DFT results

W substituting for Rh at the Σ3 (111)[1-10] symmetric tilt grain boundary in CsCl-type RhAl, substituting on the most compressed Rh site, one solute atom per 0.61 nm² by r2SCAN (remark: not checked against measurements) -> segregation energy relative to a substitutional site in bulk RhAl (negative = favorable segregation) 0.19 eV